First-principles data

## Li/Al co-substituted ZnO in the layered hexagonal phase, kept flat, with cation-site fractions of 8.33% and 8.33%, respectively, σ = 0, single SQS configuration, Zn40Li4Al4O48
r²SCAN+rVV10 results
remark: not checked against measurements
unit-cell dimension a: 3.390 angstrom
lattice constant c: 4.388 angstrom